DFT results

Li3Ba2EuBi3 (P63/mcm, no. 193) / r²SCAN+rVV10 (remark: the magnetic order is undecided) / largest atomic moment 6.97 μB / magnetisation 0.29 T / lead of parallel spins over the best other order 0.0 meV per magnetic atom
Li11CoGa4 (P-43m, no. 215) / r2SCAN meta-GGA (remark: the magnetic order is undecided) / largest atomic moment 1.68 μB / magnetisation 0.09 T / size of the spin polarisation at Fermi level 13 %
Ti4CrMnInAl (P4/mmm, no. 123) / r2SCAN meta-GGA / largest atomic moment 0.87 μB / magnetisation 0.02 T / size of the spin polarisation at Fermi level 6 %
Sc3RhB2 (Cm, no. 8) / r2SCAN meta-GGA (remark: the magnetic order is undecided) / largest atomic moment 0.67 μB / magnetisation 0.09 T / size of the spin polarisation at Fermi level 8 % / lead of parallel spins over the best other order 0.0 meV per magnetic atom